{"formula": "CrB-type ScGa", "xc": "r2SCAN", "remark": "the magnetic order is undecided", "net moment [μB per atom]": 0.10}
{"formula": "antifluorite Be₂C", "xc": "r2SCAN", "net moment [μB per atom]": 0.00}
{"formula": "BaCrF₄", "sg": "I4/mcm, #140", "xc": "PBEsol", "net moment [μB per atom]": 0.00}
{"formula": "Sr₄FeRh₂O₉", "sg": "P321, #150", "xc": "r2SCAN", "remark": "the magnetic order is undecided", "net moment [μB per atom]": 0.00}